According to r2SCAN, a substitutional In impurity at the Al site (InAl) in corundum (aluminum oxide) (neutral) has a smallest eigenvalue of the on-site force-constant matrix of In of 20.8 eV/Å², an intermediate principal on-site spring constant k_mid of indium of 31.1 eV/Å² and an on-site spring constant k_max of indium in the direction of greatest stiffness of 31.1 eV/Å².
At the PBEsol level, a substitutional In impurity at the Si site (InSi) in zincblende GeSi (ordered model, charge -1) shows an In self-force constant (same in all directions) of 10.3 eV/Å².
At the PBEsol level, a substitutional In impurity at the Ga site (InGa) in alpha-gallium(III) oxide (neutral) shows a smallest eigenvalue of the on-site force-constant matrix of In of 16.4 eV/Å², an intermediate principal on-site spring constant k_mid of indium of 23.2 eV/Å² and an on-site spring constant k_max of indium in the direction of greatest stiffness of 23.2 eV/Å².
At the PBEsol level, a substitutional In impurity at the C site (InC) in 4H-silicon carbide (4H polytype, hexagonal (h) C site, charge +2, 3 unpaired electrons) (remark: its small supercell probably lowers the symmetry; from a small supercell, whose images affect the defect strongly) shows a smallest eigenvalue of the on-site force-constant matrix of In of 15.7 eV/Å², an intermediate principal on-site spring constant k_mid of indium of 15.8 eV/Å² and an on-site spring constant k_max of indium in the direction of greatest stiffness of 15.8 eV/Å².
According to r2SCAN, In on Si's site in diamond cubic Si in Fd-3m (charge -1) has an In self-force constant (same in all directions) of 11.0 eV/Å².
At the PBEsol level, In on Mg's site in MgO in Fm-3m (charge +1) shows an In self-force constant (same in all directions) of 21.4 eV/Å².
According to PBEsol, In on Zr's site in monoclinic ZrO2 in P21/c (charge -1) has a smallest eigenvalue of the on-site force-constant matrix of In of 13.4 eV/Å², an intermediate principal on-site spring constant k_mid of indium of 16.2 eV/Å² and an on-site spring constant k_max of indium in the direction of greatest stiffness of 17.6 eV/Å².
According to HSE06, bixbyite In2O3 in Ia-3 (S6-symmetric In site) has a smallest eigenvalue of the on-site force-constant matrix of In of 10.6 eV/Å², an intermediate principal on-site spring constant k_mid of indium of 19.2 eV/Å² and an on-site spring constant k_max of indium in the direction of greatest stiffness of 19.2 eV/Å².
According to HSE06, a substitutional In impurity at the Al site (InAl) in wurtzite aluminum nitride in P63mc (neutral) has a smallest eigenvalue of the on-site force-constant matrix of In of 19.6 eV/Å², an intermediate principal on-site spring constant k_mid of indium of 21.6 eV/Å² and an on-site spring constant k_max of indium in the direction of greatest stiffness of 21.6 eV/Å².
At the HSE06 level, zincblende indium phosphide in F-43m shows an In self-force constant (same in all directions) of 9.4 eV/Å².